Calculated properties

DFT-r2SCAN gives NiZr2NbTe6 (P-1) a cell volume per atom of 29.4 A^3/atom.